First-principles data

a NiCoSb<sub>2</sub>(20-21) slab (#164) was studied in BEEF-vdW, on RPBE's structures, where its adsorption energy of H by BEEF-vdW equals -0.19 eV, its adsorption energy of O by BEEF-vdW equals 0.87 eV and its adsorption energy of H less that of O by BEEF-vdW equals -1.06 eV.